At the GGA-PBEsol level, BiSn2LaO6 [#148] (+1.5% uniaxial deformation along [11-20], cell otherwise fixed) shows a strain energy of 0.910 meV/atom and a uniaxial stress (tension positive) of 1.529 GPa. According to HSE06+D3, BiBr2I [#12] has a computed minimum direct band gap of 3.321 eV, a G_VRH of 3.96 GPa, a Young's modulus (Voigt–Reuss–Hill average) of 10.31 GPa and a Poisson's ratio ν_H in the Hill approximation of 0.301.